Computed values

Calculations on an O atom (bonded to 3 In and 1 Zn; 2.75 Å from the defect) (the lower in coupling of 2 such) at an O vacancy holding one H (charge -1; as H on metal; the missing O was bonded to 2 In, 1 Ga and 1 Zn; nearest metals In at 1.8 Å, In at 1.9 Å, In at 2.7 Å, In at 3.3 Å and Ga at 3.6 Å) in a-In–Ga–Zn–O with cation ratio In:Ga:Zn = 5:1:3 with HSE06 on r2SCAN geometries (remark: such values missed their lab check; a learned potential made the glass; it may ionize in a larger cell; metals trap two of the electrons, and in HSE06 such forms are almost never as stable as charge +1) yield a quadrupole coupling C_Q of ¹⁷O of 0.86 MHz.
Calculations on an O atom (bonded to 1 Ga and 2 Zn; to 1 In and 3 Zn without the defect; 2.60 Å from the defect) at interstitial H (charge -1; as a hydroxyl; nearest metals Zn at 2.4 Å, Ga at 2.4 Å, Zn at 2.6 Å, Ga at 2.9 Å and Zn at 3.2 Å) in amorphous In-Ga-Zn oxide (In:Ga:Zn = 1:3:6) with HSE06 on r2SCAN geometries (remark: such values missed their lab check; a learned potential made the glass; it may ionize in a larger cell; metals trap two of the electrons, and in HSE06 such forms are almost never as stable as charge +1; the sign means little, as η is near 1) yield a quadrupole coupling C_Q of ¹⁷O of 3.65 MHz.
With r2SCAN meta-GGA, we obtain for an O atom (bonded to 3 In; to 4 In without the defect; 3.21 Å from the defect) at an O vacancy (charge +2; the missing O was bonded to 4 In; nearest metals In at 2.2 Å, In at 2.5 Å, In at 2.9 Å, In at 3.0 Å and In at 3.6 Å) in amorphous In2O3 (remark: such values missed their lab check; a learned potential made the glass) a quadrupole coupling C_Q of ¹⁷O of 3.51 MHz and a field-gradient asymmetry η of 0.32.
With r2SCAN meta-GGA, we obtain for an O atom (bonded to 3 In and 1 Zn; 2.99 Å from the defect) at an O vacancy holding one H (charge +1; as H on metal; the missing O was bonded to 2 In and 1 Zn; nearest metals In at 2.0 Å, Zn at 2.1 Å, In at 2.2 Å, In at 3.1 Å and Zn at 3.7 Å) in amorphous ternary oxide containing indium and zinc in a mole ratio of 1 to 1 (remark: such values missed their lab check; a learned potential made the glass) a quadrupole coupling C_Q of ¹⁷O of 1.96 MHz and a field-gradient asymmetry η of 0.07.
Calculations on an O atom (bonded to 4 Zn at 1.95 to 2.02 Å) (the lower in coupling of 2 such) in amorphous Ga-Zn oxide (Ga:Zn = 1:5) (defect-free, quenched sample 1) with HSE06 on r2SCAN geometries (remark: such values missed their lab check; a learned potential made the glass) yield a quadrupole coupling C_Q of ¹⁷O of 0.83 MHz.
With r2SCAN meta-GGA, we obtain for an O atom (bonded to 2 Ga and 1 Zn at 1.83 to 2.06 Å) in a-InGaZnO₄ (low density, 5.24 g/cc) (defect-free, quenched sample 4) (remark: such values missed their lab check; a learned potential made the glass) a quadrupole coupling C_Q of ¹⁷O of 4.43 MHz and a field-gradient asymmetry η of 0.42.
Calculations on an O atom (bonded to 1 In and 2 Ga at 1.88 to 2.15 Å) in a-In–Ga–Zn–O with cation ratio In:Ga:Zn = 2:1:1 (defect-free, quenched sample 5) with LAK on r2SCAN geometries (remark: such values missed their lab check; a learned potential made the glass) yield a quadrupole coupling C_Q of ¹⁷O of 4.13 MHz.
With HSE06 on r2SCAN geometries, we obtain for an O atom (bonded to 3 Ga at 1.87 to 1.89 Å) in amorphous Ga₂O₃ (defect-free, quenched sample 1) (remark: such values missed their lab check; a learned potential made the glass) a quadrupole coupling C_Q of ¹⁷O of 6.58 MHz.
Calculations on an O atom (bonded to 1 Ga and 3 Zn; 2.82 Å from the defect) at an O vacancy (charge 0; the missing O was bonded to 1 In, 1 Ga and 2 Zn; nearest metals Ga at 1.4 Å, Zn at 1.4 Å, In at 2.5 Å, Zn at 2.7 Å and Zn at 3.4 Å) in amorphous In-Ga-Zn oxide (In:Ga:Zn = 1:3:2) with LAK on r2SCAN geometries (remark: such values missed their lab check; a learned potential made the glass) yield a quadrupole coupling C_Q of ¹⁷O of -2.47 MHz.
Calculations on an O atom (neighbours Zn at 1.99 Å (which has 4 O), In at 2.09 Å (6 O), In at 2.10 Å (6 O), Zn at 2.11 Å (3 O); 2.53 Å from the defect) at interstitial H (charge -1; as H on metal; nearest metals Zn at 1.6 Å, Zn at 1.9 Å, Zn at 2.6 Å, Ga at 2.8 Å and Zn at 3.2 Å) in amorphous In-Ga-Zn oxide (In:Ga:Zn = 1:1:2) with HSE06 on r2SCAN geometries (remark: such values missed their lab check; a learned potential made the glass; usually not the lowest form at this charge) yield a quadrupole coupling C_Q of ¹⁷O of 1.95 MHz and a field-gradient asymmetry η of 0.27.
With HSE06 on r2SCAN geometries, we obtain for an O atom (bonded to 2 In and 1 Zn at 1.94 to 2.06 Å) in a-In–Ga–Zn–O with cation ratio In:Ga:Zn = 10:1:1 (defect-free, quenched sample 1) (remark: such values missed their lab check; a learned potential made the glass) a quadrupole coupling C_Q of ¹⁷O of 6.10 MHz.
With HSE06 on r2SCAN geometries, we obtain for an O atom (bonded to 1 In and 3 Zn at 2.03 to 2.21 Å) in amorphous In-Zn oxide (In:Zn = 1:5) (defect-free, quenched sample 2) (remark: such values missed their lab check; a learned potential made the glass) a quadrupole coupling C_Q of ¹⁷O of -2.13 MHz.
Calculations on an O atom (bonded to 3 In and 1 Zn; 2.56 Å from the defect) at an O vacancy (charge +2; the missing O was bonded to 1 In and 3 Zn; nearest metals Zn at 2.1 Å, In at 2.2 Å, Zn at 2.3 Å, Zn at 2.4 Å and In at 3.4 Å) in amorphous ternary oxide containing indium and zinc in a mole ratio of 1 to 3 with r2SCAN meta-GGA (remark: such values missed their lab check; a learned potential made the glass; includes a lasting rearrangement of the glass) yield a quadrupole coupling C_Q of ¹⁷O of -3.97 MHz and a field-gradient asymmetry η of 0.76.
Calculations on an O atom (bonded to 2 In and 1 Ga; 3.59 Å from the defect) at interstitial H (charge +1; as a hydroxyl; nearest metals Ga at 2.3 Å, Ga at 2.3 Å, Zn at 2.4 Å, Zn at 2.5 Å and In at 2.6 Å) in a-In–Ga–Zn–O with cation ratio In:Ga:Zn = 2:2:1 with r2SCAN meta-GGA (remark: such values missed their lab check; a learned potential made the glass; includes a lasting rearrangement of the glass) yield a quadrupole coupling C_Q of ¹⁷O of 4.84 MHz and a field-gradient asymmetry η of 0.46.
With LAK on r2SCAN geometries, we obtain for an O atom (bonded to 1 In and 3 Zn; 2.99 Å from the defect) at an O vacancy (charge +2; the missing O was bonded to 1 Ga and 3 Zn; nearest metals Ga at 2.1 Å, Zn at 2.2 Å, Zn at 2.3 Å, Zn at 2.7 Å and Zn at 3.2 Å) in a-In–Ga–Zn–O with cation ratio In:Ga:Zn = 2:1:2 (remark: such values missed their lab check; a learned potential made the glass; includes a lasting rearrangement of the glass) a quadrupole coupling C_Q of ¹⁷O of -1.06 MHz.
With LAK on r2SCAN geometries, we obtain for an O atom (bonded to 1 In and 3 Zn; 3.70 Å from the defect) at interstitial H (charge +1; as a hydroxyl; nearest metals Zn at 2.4 Å, Zn at 2.6 Å, Zn at 2.6 Å, In at 2.7 Å and In at 2.8 Å) in amorphous In-Zn oxide (In:Zn = 1:2) (remark: such values missed their lab check; a learned potential made the glass) a quadrupole coupling C_Q of ¹⁷O of 3.04 MHz.